Calculated properties

Fe4IrAl5 (space group #123) was studied in MS-B86bl, where its density of electronic states g(E) within roughly 0.2 eV on either side of the Fermi level equals 0.782 states/eV per atom, its spin polarization around the Fermi energy equals -69.69 % and its max. atomic spin moment ms equals 0.836 μ_B.

PdNi2Al (space group P4/mmm) was studied in r²SCAN, where its density of electronic states g(E) within roughly 0.2 eV on either side of the Fermi level equals 0.627 states/eV per atom, its average band velocity magnitude at EF equals 3.216 10⁵ m/s, its spin polarization around the Fermi energy equals -64.96 %, its Voigt–Reuss–Hill shear modulus equals 87.61 GPa, its Young's modulus E in the Hill approximation equals 228.3 GPa and its elastic constant C11 equals 258.6 GPa.

Within rMS-RPBEl, Hf2O (space group P42/mnm) is found to have a density of electronic states g(E) within roughly 0.2 eV on either side of the Fermi level of 0.414 states/eV per atom.

Within HSE, Sc2FeCo3 (space group #166) (-0.8% biaxial strain in the (0001) plane) is found to have a density of electronic states g(E) within roughly 0.2 eV on either side of the Fermi level of 0.338 states/eV per atom, a spin polarization around the Fermi energy of -32.05 % and a max. atomic spin moment ms of 2.845 μ_B.

ordered Zr0.8Ti0.2O (space group #12) was studied in GGA-PBEsol, where its density of electronic states g(E) within roughly 0.2 eV on either side of the Fermi level equals 0.393 states/eV per atom.

NbMnAl (space group P63/mmc) was studied in GGA-PBEsol, where its density of electronic states g(E) within roughly 0.2 eV on either side of the Fermi level equals 0.725 states/eV per atom, its spin polarization around the Fermi energy equals -23.32 %, its max. atomic spin moment ms equals 2.370 μ_B, its MAE per atom (> 0 for easy axis) equals 0.026 meV/atom, its magneto-crystalline anisotropy energy (MAE) per volume (positive values favour an easy axis) equals 0.286 MJ/m³ and its mL (most magnetic element) equals 0.039 μ_B.

Within r²SCAN, TiWMn (space group #107) (+2% biaxial strain in the (110) plane, other dimensions held) is found to have a density of electronic states g(E) within roughly 0.2 eV on either side of the Fermi level of 0.399 states/eV per atom, an average band velocity magnitude at EF of 5.264 10⁵ m/s, an energy relative to the unstrained structure of 17.15 meV/atom and an average in-plane stress (tensile positive) of 9.516 GPa.

La5As4Bi (space group #139) (-2% uniaxial strain along [110]) was studied in GGA-PBEsol, where its density of electronic states g(E) within roughly 0.2 eV on either side of the Fermi level equals 0.111 states/eV per atom, its energy relative to the unstrained structure equals 6.417 meV/atom and its applied uniaxial stress (σ > 0 for tension) equals -3.512 GPa.

SmCuO2 (space group #166) was studied in r²SCAN, where its density of electronic states g(E) within roughly 0.2 eV on either side of the Fermi level equals 1.225 states/eV per atom, its average band velocity magnitude at EF equals 0.463 10⁵ m/s, its spin polarization around the Fermi energy equals 100 % and its max. atomic spin moment ms equals 4.917 μ_B.

Within LAK, Pt2Al3 (space group P-3m1) (+1% uniaxial strain along [11-20]) is found to have a density of electronic states g(E) within roughly 0.2 eV on either side of the Fermi level of 0.164 states/eV per atom.

YRu2GeP (space group #107) was studied in OFR2, where its density of electronic states g(E) within roughly 0.2 eV on either side of the Fermi level equals 0.347 states/eV per atom.

Within GGA-PBEsol, RbCo3O6 (space group #12) (+2% biaxial strain in the (010) plane) is found to have a density of electronic states g(E) within roughly 0.2 eV on either side of the Fermi level of 0.668 states/eV per atom, a spin polarization around the Fermi energy of -89.48 %, a max. atomic spin moment ms of 0.547 μ_B, an energy relative to the unstrained structure of 4.419 meV/atom and an average in-plane stress (tensile positive) of 2.873 GPa.